Calculated properties

- GeSiO4 (Pmn21), (100) surface, 4.2 Å film: PBE (remark: doubtful: it includes the strain energy of another functional's geometry) surface energy 1.98 J/m²
- rock-salt YN (Fm-3m), (110) surface, 8.6 Å film: PBEsol surface energy 2.48 J/m²
- Hg5STe4(100) surface (Imm2), 6.8 Å slab: PET-OMAD-S (machine-learned potential) surface energy 0.17 J/m²
- antifluorite Mg2Sn(110) surface (Fm-3m), 9.5 Å slab: r2SCAN (remark: doubtful: it includes the strain energy of another functional's geometry) surface energy 0.67 J/m²
- paratellurite (TeO2), (001) surface, 5.6 Å slab: PBEsol surface energy 0.97 J/m²
- delafossite AgCrO2 (R-3m), (10-10) surface, 4.4 Å film: optB88-vdW (remark: not the ground state; doubtful: it includes the strain energy of another functional's geometry) surface energy 2.12 J/m²
- ZrRuN2(11-20) surface (R-3m), 6.6 Å slab: MACE-MPA-0 (machine-learned potential) surface energy 1.46 J/m²
- K2Na3Cl5(100) surface (I4/mmm), 8.4 Å slab: PET-OMAD-S (machine-learned potential) surface energy 0.25 J/m²
- Ti5Te2Se2(110) surface (C2/m), 6.7 Å slab: PET-OMat-S (machine-learned potential) surface energy 1.08 J/m²
- HfMoCN(11-20) surface (P3m1), 7.4 Å slab: MACE-MPA-0 (machine-learned potential) surface energy 2.07 J/m²
- NbWMo2(010) surface (Cmm2), 9.1 Å slab: r2SCAN+rVV10 surface energy 3.30 J/m²
- cubic ScN(001) surface, 13.4 Å slab: r2SCAN surface energy 1.36 J/m²
- ZrGeSb(101) surface (P4/nmm), 13.8 Å slab: LDA surface energy 1.43 J/m²
- TiNb(100) surface (Cmmm), 9.8 Å slab: SevenNet-0 (machine-learned potential) surface energy 2.19 J/m²
- ZrTiO4(010) surface (Pc), 9.9 Å slab: LDA (remark: doubtful: it includes the strain energy of another functional's geometry) surface energy 1.28 J/m²
- fct CoPt(110) surface, 5.6 Å slab: MEAM (force field) surface energy 2.41 J/m²
- Cu3Sn(0001) surface (P63/mmc), 8.5 Å slab: r2SCAN surface energy 1.02 J/m²
- eta2-AlCu (C2/m), (100) surface, 15.7 Å film: MACE-MPA-0 (machine-learned potential) surface energy 1.42 J/m²
- MgSnN2(11-20) surface (P-6m2), 7.5 Å slab: PET-OMAD-S (machine-learned potential) surface energy 1.14 J/m²
- ZrMoIr2Si2(010) surface (Pmc21), 14.5 Å slab: PBEsol surface energy 2.79 J/m²
- HfNb2TiC4 (C2/m), (010) surface, 4.7 Å film: r2SCAN (remark: doubtful: it includes the strain energy of another functional's geometry) surface energy 3.63 J/m²
- CoPdNi(11-20) surface (P3m1), 3.9 Å slab: r2SCAN (remark: doubtful: it includes the strain energy of another functional's geometry) surface energy 1.94 J/m²
- GaSb(100) surface (I-4m2), 10.9 Å slab: PBE surface energy 0.35 J/m²
- CdIn2(001) surface (C2/m), 22.8 Å slab: PBE+D3 (remark: doubtful: it includes the strain energy of another functional's geometry) surface energy 0.47 J/m²